{"compound": "AuInBi", "space_group": "P63mc", "system": "(11-20) surface, 9.0 Å film", "method": "DFT (PBEsol)", "density of states within about 0.2 eV of the Fermi energy [states/eV per atom]": 0.364}